Computed values

orthorhombic disilver trioxide (Ag2O3) (space group Fdd2, No. 43), -1% biaxial strain in the (100) plane by HSE06 → calculated Eg^dir 2.154 eV, strain energy 1.463 meV atom⁻¹, ⟨σ∥⟩ (tension positive) -1.853 GPa